First-principles data

Formula & Space group & Case & Theory & Volume per atom [Å3/atom] \\
\hline
In1 Sb1 Sn1 & P3m1, No. 156 & - & HSE & 30 \\
Al1 Ga1 Sc6 Si4 & C2/m, No. 12 & ε_biax = +0.8% in the (001) plane & vdW-DF2 & 20 \\
Ag1 Al3 Ga2 Mg3 & P-62m, No. 189 & - & GGA-PBEsol & 18 \\
S3 Se2 Te1 Ti3 & R3, No. 146 & +1.2% [0001] uniaxial strain & rVV10 & 22 \\
In4As2PSb & I-4 & +2% biaxial strain in the (001) plane & sX-LDA & 29 \\
Al1 Ta4 W5 & P4/mmm, No. 123 & ε_biax = -0.5% in the (001) plane & SevenNet-0 (machine-learned potential) & 17 \\
Ir6SnPb5 & R32 & - & GGA-PBEsol & 20 \\
SrMg2AuAg & Fmm2 & - & r²SCAN & 24 \\
ordered AlAs0.6Sb0.4 & I-4m2, No. 119 & - & r²SCAN & 25 \\
Au2 Br3 I1 Rb6 & C2, No. 5 & - & GGA-PBEsol & 42 \\
Au1 In5 Y1 & P4/mmm, No. 123 & - & r2SCAN+SOC & 24 \\
Ag1 K1 Te1 & P4/nmm, No. 129 & - & TPSSh & 31 \\
B1 Ga2 In1 P4 & R3m, No. 160 & - & HSE & 19 \\
Ag7 In1 & Fm-3m, No. 225 & - & HSEsol+SOC & 17 \\
Nb2 V1 & I4/mmm, No. 139 & - & r²SCAN & 16 \\
Br6 In1 K2 Tl3 & C2, No. 5 & ε_biax = +1% in the (001) plane & r²SCAN & 37 \\
Fe1 Rb1 Se2 & C2/c, No. 15 & ε_biax = -0.8% in the (010) plane & GGA-PBEsol & 27 \\
Al4P3Sb & R3m & -1.2% uniaxial strain along [0001] & GGA-PBEsol & 22 \\
Cs1 Li1 Se1 & P4/nmm, No. 129 & - & rSCAN & 29 \\
MgBe2S3 & Cc & - & r²SCAN & 17 \\
Cu3 Ga1 & Pm-3m, No. 221 & - & r²SCAN & 12 \\
MgZn2O3 & I-4m2 & at 4 GPa & AM05 & 12 \\
Ba2SrS3 & Immm & - & r²SCAN & 31 \\
Sc2GaN3 & C2/m & - & r2SCAN+D3(BJ)-ATM & 11 \\